Simulation summary

vdW-DF2 predicts that a (010)-oriented surface of ScNbO$_{4}$ (C2/c, No. 15) (10.5 Å thick film) (remark: doubtful: the cells may differ in a second way, such as a distortion that only some of them made, so their differences needn't come from the stated change) has an electron affinity (EA) of 3.38 eV.
HSE06 gives a (100)-oriented surface of ZnO (Pnma, No. 62) (14.2 Å thick film) an electron affinity (EA) of 4.13 eV. Experimentally, ZnO (P63mc) has an electron affinity of 4.2 eV.
WC predicts that a freestanding sheet of InSbO$_{3}$ has an electron affinity (EA) of 2.38 eV.
LDA gives a (11$\bar{2}$0)-oriented surface of B$_{5}$PAs$_{3}$Sb (R3m, No. 160) (3.4 Å thick film) an electron affinity (EA) of 4.29 eV.
HSE06 predicts that a (11$\bar{2}$0)-oriented surface of NaYTl$_{2}$Cl$_{6}$ (R$\bar{3}$, No. 148) (15.0 Å thick film) has an electron affinity (EA) of 2.84 eV.
HISS gives a (11$\bar{2}$0)-oriented surface of MgZn$_{3}$Se$_{3}$Te (P3m1, No. 156) (4.1 Å thick film) an electron affinity (EA) of 2.84 eV.
EV93 predicts that a (100)-oriented surface of ZrTaN$_{3}$ (Pnma, No. 62) (5.7 Å thick film) has an electron affinity (EA) of 3.54 eV.
r2SCAN predicts that a (100)-oriented surface of Ca$_{2}$MgAsSb (Cmc2$_{1}$, No. 36) (8.8 Å thick film) has an electron affinity (EA) of 2.81 eV.
PBEsol+D3 predicts that a freestanding sheet of 4H-PbI$_{2}$ (layer count 3) has an electron affinity (EA) of 3.75 eV.
LDA gives a (100)-oriented surface of Sn$_{4}$GeTe$_{5}$ (I4, No. 79) (4.9 Å thick film) an electron affinity (EA) of 4.08 eV.
LDA+SOC gives a sheet of As (P-3m1) (1 layer) an electron affinity (EA) of 4.10 eV.
HISS gives a (11$\bar{2}$0)-oriented surface of YAuO$_{2}$ (R$\bar{3}$m, No. 166) (12.4 Å thick film) an electron affinity (EA) of 1.50 eV.